Computed values

SevenNet-0 (machine-learned potential) run on Mg2CuGeO4 (Cm, #8) finished: ΔEf = -1.71 eV/atom
PBE+SOC run on Cs4InVP4 (I222, #23) finished: theoretical electronic band gap = 0.17 eV
LDA run on Ti2Ni2GeSi (Pmn21) finished: average volume per atom = 12.8 Å³/atom
r2SCAN run on ordered CaZr0.5Ti0.5O3 (I4/m, #87) (remark: doubtful) finished: directional harmonic mean hole mass ⟨1/mh*⟩⁻¹ = 0.754 m₀